Calculated properties

- (101) face of alpha-cristobalite SiO2 carrying 4.9 hydroxyls per square nanometre as single silanols, O atom (in C12H21O5Ti; bonded to 2 O) of the adsorbed product of the step O-Ti(C5Me5)(OMe)2* + O3 → O-Ti(OMe)2(C5Me5O3)* (earlier: Ti(C5Me5)(OMe)3 binds at O-H and loses OMe as MeOH), at a coverage of 0.61/nm²: r²SCAN ΔSCF on r²SCAN+rVV10 geometries (remark: not checked against measurements; the product may have lower forms) initial-state part of the O 1s shift (relative to O bonded to 2 O in gaseous O3) -4.72 eV
- HfSiO4 (space group I41/amd), Ti on Hf's site next to a vacancy of Hf, charge 0, atom: O with 1 O at 1.49 Å and 1 Si at 1.70 Å, 1.9 Å from the defect: r²SCAN ΔSCF (remark: such values missed their lab check) initial-state component of the oxygen 1s XPS chemical shift, referenced to the defect-free host 1.94 eV